At the PBEsol ΔSCF on r2SCAN+rVV10 geometries level, a surface Ni atom (bonded to 6 Al and 4 Ni, and to W of the adsorbate; 0.2 Å below the adsorbate-free surface's top heavy atom) beside intact adsorbed WCl5 on clean NiAl(110) (coverage = 1.08/nm2) (remark: its lab check passed, but had no case like this) shows a core-level Ni 2p3/2 binding energy (from the Fermi level, calibrated to one measured line) of 852.98 eV and a core-level Ni 2p3/2 binding-energy shift (relative to the substrate's own line) of 0.11 eV.